First-principles data

With LAK on r2SCAN geometries, we obtain for a Ga atom (bonded to 5 O; 3.79 Å from the defect) at an O vacancy (charge +2; the missing O was bonded to 1 In and 2 Ga; nearest metals Ga at 1.9 Å, In at 2.2 Å, Ga at 2.3 Å, Ga at 3.2 Å and Ga at 3.3 Å) in amorphous In-Ga-O with In:Ga = 1:5 (remark: such values missed their lab check; a learned potential made the glass) a ⁷¹Ga C_Q of 15.4 MHz.
With HSE06 on r2SCAN geometries, we obtain for a Ga atom (bonded to 4 O; 2.74 Å from the defect) at interstitial H (charge -1; as H on metal; nearest metals Ga at 1.5 Å, Zn at 2.2 Å, Ga at 2.7 Å, Ga at 3.0 Å and Ga at 3.3 Å) in amorphous Ga-Zn-O with Ga:Zn = 5:1 (remark: such values missed their lab check; a learned potential made the glass; usually not the lowest form at this charge; includes a lasting rearrangement of the glass) a ⁷¹Ga C_Q of 6.4 MHz.
With LAK on r2SCAN geometries, we obtain for a Ga atom (bonded to 6 O at 1.84 to 2.12 Å) in amorphous In-Ga-Zn-O (In:Ga:Zn = 1:4:1) (non-defective cell, melt-quench realization 8) (remark: such values missed their lab check; a learned potential made the glass) a ⁷¹Ga C_Q of -26.5 MHz.